Simulation summary

In3GaN3Sb [R3m] by r2SCAN meta-GGA → lowest optical phonon at the zone centre (negative if imaginary) 41.17 cm⁻¹
VWRhNi [Pmmm], lattice parameters set to VWRhPt values by HSE12 → density of states within about 0.2 eV of the Fermi level 0.433 states/eV per atom, spin polarisation near the Fermi level -9.62 %, largest spin moment on one atom 1.739 μB
Ga2SiTe [I-42d] by r2SCAN meta-GGA → formation energy -0.20 eV/atom
NbV2C2 [R-3m] by r2SCAN+SOC → density of states within about 0.2 eV of the Fermi level 0.498 states/eV per atom
FeBe3 [P4/mmm], -0.8% strain applied along the [110] axis by WC (remark: not the ground state) → magnetic moment 0.00 μB/atom
In3B2As5 [I-4m2] by PET-MAD-S 1.6 (machine-learned potential) → bulk modulus 77 GPa
A15 V3Ir, +1.5% strain applied along the [001] axis by HSE06 hybrid DFT → density of states within about 0.2 eV of the Fermi level 0.341 states/eV per atom, energy relative to the unstrained cell 4.202 meV/atom, uniaxial stress, positive in tension 6.764 GPa
ordered BeCdS0.5Te1.5 [Pmm2] by DFT (PBEsol) → electron effective mass 0.16 m_e
Pb4Zr3O10 [I4/mmm] by DFT (PBEsol) → formation energy -2.29 eV/atom
Ta5VPd4 [Cmmm] by r2SCAN meta-GGA → density 14.12 g/cm³, mean distance to the nearest neighbour 2.722 Å, lattice constant a 4.582 Å, lattice constant b 15.48 Å, lattice constant c 4.582 Å, mean distance from Ta to its 14 nearest neighbours 2.951 Å
Ba2LaSbO6 [Fm-3m], lattice parameters set to Ba2YSbO6 values by DSH → calculated smallest direct gap 7.447 eV
MgCN2 [R-3m] by G0W0+BSE → binding energy of the lowest direct exciton 1.432 eV, refractive index at 589 nm with excitons 1.819
ordered W0.8Mo0.2N [P-6m2] by vdW-DF-C09 → formation energy -0.60 eV/atom
InAl2P3 [I-4m2], +3% strain applied along the [001] axis by WC → calculated smallest direct gap 1.710 eV
IrPtAl2 [Pmmm] by MACE-MPA-0 (machine-learned potential) → formation energy -0.93 eV/atom
ordered CaMg0.5Zn1.5 [R-3m] by PET-MAD-S 1.6 (machine-learned potential) → bulk modulus 41 GPa